r2SCAN run on VTiSi4 (001) (space group C2/m), 21.2 Å thick film finished: density of states within about 0.2 eV of the Fermi level = 0.389 states/eV per atom
PBEsol run on Pt2B, (010) film, about 8 Å thick, with Ni for the outermost Pt finished: density of states within about 0.2 eV of the Fermi level = 0.514 states/eV per atom
LDA run on ZnTi8Sb2 (100) (space group C2/m), 13.5 Å thick film finished: density of states within about 0.2 eV of the Fermi level = 1.308 states/eV per atom
PBEsol run on CrLi2NaO4 (100) (space group I-42m), 7.5 Å thick film finished: density of states within about 0.2 eV of the Fermi level = 0.440 states/eV per atom, spin polarisation near the Fermi level = 99.98 %, largest spin moment on one atom = 1.104 μB
r2SCAN run on Ga2TiHf2 (100) (space group P4/mbm), 10.4 Å thick film finished: density of states within about 0.2 eV of the Fermi level = 0.587 states/eV per atom, spin polarisation near the Fermi level = 17.34 %, largest spin moment on one atom = 1.269 μB
GAM run on Y2CuTe, (010) film, about 11 Å thick (on the ordered crystal's own axes) finished: density of states within about 0.2 eV of the Fermi level = 1.008 states/eV per atom
HSE06 run on Mo2V (001) (space group P21/m), 14.9 Å thick film finished: density of states within about 0.2 eV of the Fermi level = 0.521 states/eV per atom
HSE06 run on InPt2Ca (space group P63/mmc) finished: density of states within about 0.2 eV of the Fermi level = 0.344 states/eV per atom
rMS-RPBEl run on TiB (space group Cmcm), (100) surface, 4.9 Å film finished: density of states within about 0.2 eV of the Fermi level = 0.787 states/eV per atom
PBEsol run on NbSiC2 (100) (space group Pmn21), 7.9 Å thick film finished: density of states within about 0.2 eV of the Fermi level = 0.371 states/eV per atom
LDA run on Ta2HfTe6 (space group C2/m), two-dimensional structure, number of layers: 1 finished: density of states within about 0.2 eV of the Fermi level = 0.673 states/eV per atom
BLYP run on InPu (space group P4/mmm) finished: density of states within about 0.2 eV of the Fermi level = 2.264 states/eV per atom, mean Fermi velocity = 1.788 10⁵ m/s, spin polarisation near the Fermi level = 79.25 %, largest spin moment on one atom = 5.471 μB